{"formula": "reaction Ru(dmpd)* → Ru(CH3C(CH)CHC(CH2)CH3)* + H* on Ru(10-15)", "case": "dmpd: 2,4-dimethylpentadienyl", "xc": "harmonic transition-state theory on r2SCAN+rVV10//rev-vdW-DF2", "remark": "the same calculation in rev-vdW-DF2 missed its lab check on barriers", "base-10 logarithm of the forward reaction rate constant in s⁻¹ at 200 °C": 5.1, "base-10 logarithm of the forward reaction rate constant in s⁻¹ at 300 °C": 6.5, "base-10 logarithm of the forward reaction rate constant in s⁻¹ at 400 °C": 7.5, "log10 of the site-normalized backward rate constant in s⁻¹ at unit coverages, 300 °C": 0.2}
{"formula": "O-transfer step from adsorbed CH₃C(O)CHC(CH₂)O to the Mo(321) surface, CH₃C(O)CHC(CH₂)O* → CH₃CCHC(CH₂)O* + O*", "xc": "harmonic transition-state theory on RPBE//rev-vdW-DF2", "base-10 logarithm of the forward reaction rate constant in s⁻¹ at 200 °C": 1.2, "base-10 logarithm of the forward reaction rate constant in s⁻¹ at 300 °C": 3.2, "base-10 logarithm of the forward reaction rate constant in s⁻¹ at 400 °C": 4.7, "log10 of the site-normalized backward rate constant in s⁻¹ at unit coverages, 300 °C": -8.1}